Calculated properties

InGaZnO4 in the amorphous state, O atom (bonded to 2 In and 1 Ga; 3.13 Å from the defect) at an O vacancy holding one H (charge -1; as H on metal; the missing O was bonded to 2 In and 1 Zn; nearest metals In at 1.9 Å, Zn at 2.2 Å, In at 2.2 Å, Ga at 3.3 Å and Ga at 3.6 Å)
functional: LAK on r2SCAN geometries
remark: such values missed their lab check; a learned potential made the glass; it may ionize in a larger cell; metals trap two of the electrons, and in HSE06 such forms are almost never as stable as charge +1; includes a lasting rearrangement of the glass
¹⁷O quadrupole coupling constant (C_Q): 4.11 MHz